Computed values

crystal, system, theory, remark, result
"thermal ALD of Mo on Mo(110) from MoO2Br2, then CH3CH2OH", "doses: 10 Pa for 2 s then 100 Pa for 10 s, with 5 s purges", a mean-field microkinetic model on r2SCAN+rVV10//rev-vdW-DF2 (worse than guessing on published processes), "this model missed its lab check; saturation is unsure, as dense layers rebuild the surface; no growth of Mo, with solid MoBr2 favoured; that may be false, as this functional puts deposition too far uphill", net Mo deposition per ALD cycle at 100 °C 0.00 atoms/nm²
"thermal ALD of MoSi2 on Si-terminated tetragonal MoSi2(112) from MoI4, then SiH4, then H2", "doses: 10 Pa for 2 s then 100 Pa for 10 s then 100 Pa for 10 s, with 5 s purges", a mean-field microkinetic model on rev-vdW-DF2 (worse than guessing on published processes), "this model missed its lab check; growth from the precursor alone may be false; saturation is unsure, as dense layers rebuild the surface; self-limited growth; the amount may depend on the film's assumed reach", net Mo deposition per ALD cycle at 300 °C 12 atoms/nm²; net Si deposition per ALD cycle at 300 °C 25 atoms/nm²